Computed values

crystal & symmetry & observed & theory & remark & heat of formation [eV per atom] \\
\hline
Ta$_{3}$VC$_{2}$Si$_{2}$ & Pm, #6 & - & AM05 & doubtful: it includes the strain energy of another functional's geometry & -0.51 \\
ZnHOF & Pmn2$_{1}$, #31 & - & hybrid DFT (HSE06) & doubtful: it includes the strain energy of another functional's geometry & -1.74 \\
RbO$_{3}$Br & R3m, #160 & formation enthalpy -367.3 kJ/mol & MACE-MPA-0 (machine-learned potential) & doubtful: it relaxed to a cell whose proportions differ from the given one's by over 8% & -0.85 \\
As$_{3}$S$_{3}$O$_{2}$ & I4/mmm, #139 & - & DFT (LDA) & doubtful: it includes the strain energy of another functional's geometry & -0.57 \\
KAsS$_{2}$ & P-3m1, #164 & - & RPA@r²SCAN & - & -0.65 \\
Zr3VN4 & Pmm2 & - & AM05 & doubtful: it includes the strain energy of another functional's geometry & -1.74 \\
K$_{4}$AuI$_{2}$Cl & P2/m, #10 & - & WC & doubtful: it includes the strain energy of another functional's geometry & -1.30 \\
NaMg3ZnPAs2 & Pmm2 & - & LAK & doubtful: it includes the strain energy of another functional's geometry & -0.55 \\
Fe-Au-Ni compound FeAuNi & I4mm, #107 & - & hybrid DFT (HSE06) & - & -0.05 \\
Ti$_{4}$Cr$_{4}$C$_{3}$N & I4mm, #107 & - & DFT (PBEsol) & - & -0.79 \\
Ca2BiIO6 & R3 & - & AM05 & doubtful: it relaxed to a cell whose proportions differ from the given one's by over 8% & -1.77 \\
CdZn$_{3}$Se$_{3}$Te & R3m, #160 & - & r²SCAN+rVV10 & - & -0.70 \\
Ru$_{3}$As$_{2}$P$_{10}$ & P1, #1 & - & SevenNet-l3i5 (machine-learned potential) & - & -0.41 \\
LaIrSiC & P4/nmm, #129 & - & OFR2 & - & -0.74 \\
GaAl$_{2}$SbAs$_{2}$ & Imm2, #44 & - & DFT (LDA) & - & -0.32 \\
Ga$_{4}$SSe$_{3}$Te$_{2}$ & R3m, #160 & - & vdW-DF & doubtful: it includes the strain energy of another functional's geometry & -0.29 \\